Formula & Symmetry & System & Theory & Remark & Result \\
\hline
gas-phase dissociative ionization e⁻ + SnCl2(NMe2) → SnCl2 + NMe2⁺ + 2 e⁻ & - & - & B2GP-PLYP-D3(BJ)//ωB97X-D3(BJ) & not checked against measurements; a ground state's spin is unsure; the ion is taken intact, though it has a lower isomer & thermochemical threshold at 0 K 9.87 eV \\
vapor-phase elimination of atomic O from CrO$_{2}$(OH)$_{2}$ to give CrO(OH)$_{2}$ & - & - & PBE0-D3(BJ)//ωB97X-D3(BJ) & not checked against measurements; the double hybrid and the other functionals disagree & BDE(0 K) 4.00 eV \\
loss of CHF from CH$_{2}$FCHF to give CH$_{2}$F in the gas phase & - & parent molecule: 1,2-difluoroethyl radical & B2GP-PLYP-D3(BJ)//ωB97X-D3(BJ) & not checked against measurements & BDE(0 K) 3.81 eV \\
the aqueous cleavage of the Ge-O bond of Ge(OH)3-OSiH3 (a cluster model of SiGe's oxide) by F⁻ & - & 3 further explicit waters, etchant at 1 mol/L, associative path & B3LYP-D4/C-PCM & this method missed its lab check & G(top) − G(bottom) at 25 °C for the two points that set the ωB97M-V barrier 55.7 kJ/mol \\
Cr_W with an adjacent Se vacancy in freestanding single-layer 2H-WSe$_{2}$ & - & - & DFT-HSE06 & a hybrid suits the metal reservoir poorly; not checked against measurements & formation energy when neutral (from bcc Cr, bcc W and solid Se) 3.73 eV \\
Al-O bond-breaking reaction in wet etching of Al silicate (cluster model [Al(OH)$_{3}$-OSi(OH)$_{3}$]⁻) by aqueous HCl & - & microsolvated by 3 additional H2O, c(preassociated etchant) = 1 mol/L, entering ligand first adds to the metal center & r2SCAN-D4/SMD//B3LYP-D4 & this method missed its lab check; the metal has fewer neighbors than in many solids, so may react far more easily than its film; the metal may hold too few waters; ωB97M-V's barriers on metals are below measured ones; forms with a further bridge, which can be much lower, were left out & Gibbs free energy of activation ΔG‡ at 25 °C for the greatest climb from the reactants or any previously reached minimum 53.1 kJ/mol; lg(k/s⁻¹) per bond from Eyring theory at 25 °C and c(preassociated etchant) = 1 mol/L 3.5 \\
gas-phase dissociation PtHMe3 → PtHMe2 + CH3 & - & - & ωB97M-V//ωB97X-D3(BJ) & not checked against measurements & BDE(0 K) 1.78 eV \\
diamond cubic Si & Fd-3m & vacancy of Si, charge -1, spin 1/2, about C2v symmetry, nucleus: Si with 4 Si at 2.36 to 2.40 Å, 2.4 Å from the atom with the most spin, mean of 2 alike & r2SCAN on HSE06 geometries & not the lowest state that a search found; the ground state is unsure; the isotropic part lacks core polarization & isotropic part of the ²⁹Si hyperfine tensor -40.1 MHz; ²⁹Si anisotropic HFCC A$_{aniso}$ (A∥ = A$_{iso}$ + 2A_aniso) -5.41 MHz \\
gaseous MoH2Cl3⁺ & - & triplet, rearranged, cation of: trichlorodihydridomolybdenum & ωB97M-V//ωB97X-D3(BJ) & the singlet is spin-contaminated, so the true gap is probably about twice this & S–T gap E$_{singlet}$ − E$_{triplet}$ (without ZPVE) 0.30 eV \\
hydrogen-covered 4H-SiC(11$\bar{2}$0) & - & reaction SiHCl(g) + H* → SiH2Cl* (insertion in a surface bond) at a surface Si atom, surface cell area 1.07 nm² & transition-state theory on ωB97M-V//r2SCAN+rVV10 & not checked against measurements & log₁₀ of the rate of crossing the barrier from the gas, per free site, in s⁻¹, at p = 1 Torr and T = 1100 °C 2.1; log₁₀ of the rate of crossing the barrier from the gas, per free site, in s⁻¹, at p = 1 Torr and T = 1350 °C 2.1; log₁₀ of the rate of crossing the barrier from the gas, per free site, in s⁻¹, at p = 1 Torr and T = 1600 °C 2.1; log10[k(1100 °C)/s⁻¹], starting from the adsorbed state 10.7; log10[k(1350 °C)/s⁻¹], starting from the adsorbed state 10.9; log10[k(1600 °C)/s⁻¹], starting from the adsorbed state 11.1 \\
polar orthorhombic (Pca21) HfO2 with Ti on 6.25% of the cation sites & - & (111) film at 0% biaxial strain, one quasi-random Hf30Ti2O64 cell, single domain, axis 1 the long one and 3 along the polarization as counted from fluorite & DFT-PBEsol & not checked against measurements & elastic modulus C44 89 GPa; elastic modulus C55 86 GPa; elastic modulus C66 130 GPa \\
antipolar Pbca phase of Hf$_{0.5}$Zr$_{0.5}$O$_{2}$ with 12.5% of the cations replaced by Al, another 6.25% by Ce and 3.12% of the O atoms removed for charge compensation & - & σ = 0, single SQS configuration, Hf$_{13}$Zr$_{13}$Al$_{4}$Ce$_{2}$O$_{62}$ & HSE06 on r2SCAN+rVV10 geometries & not checked against measurements & E$_{HOMO}$ − E$_{HOMO}$(polar Pca2_1 phase), anion-aligned -0.01 eV; conduction band minimum relative to that of the polar Pca21 phase (aligned at the anions) 0.03 eV \\
beta-silicon nitride & - & Sb substituting for Si & r2SCAN with HSE06 band edges & such peaks were too low in GaN; this method missed its lab check on levels & free-to-bound emission peak (radiative hole capture, initial q = 0) 2.18 eV \\
gas-phase dissociative electron attachment e⁻ + SnH2(tBu) → SnH2 + tBu⁻ & - & - & r2SCAN-D4//ωB97X-D3(BJ) & not checked against measurements & thermochemical threshold at 0 K 1.48 eV \\
the reaction Ir(EtCp)(cod)(g) + SiCl4(g) + 9/2 H2(g) → IrSi(s) + cyclo[C(CHCH3)CHCHCHCH](g) + 2 C2H4(g) + C2H2(g) + 2 CH4(g) + 4 HCl(g) & - & cod: 1,5-cyclooctadiene & rev-vdW-DF2 & this method missed its lab check, putting depositions too far uphill & ZPE-uncorrected reaction energy (electronic energies only) 3.73 eV; ΔG$_{rxn}$ (200 °C, each gas at 1 bar) 0.36 eV; ΔG$_{rxn}$ (300 °C, each gas at 1 bar) -0.35 eV; ΔG$_{rxn}$ (400 °C, each gas at 1 bar) -1.05 eV \\
gaseous GeCl3(OSiMe3)⁺ & - & doublet, cation of: trichloro(trimethylsiloxy)germane & ωB97X-D3(BJ) & - & net atomic charge of germanium in the Hirshfeld scheme 0.52 e; lowest Cl Hirshfeld atomic charge -0.07 e; maximum Hirshfeld atomic charge q$_{max}$(Cl) -0.04 e; Hirshfeld charge on the trimethylsiloxo ligand 0.64 e; unpaired spin population on germanium from Hirshfeld analysis 0.00; integrated spin density on each Cl atom (Hirshfeld partitioning) 0.00 \\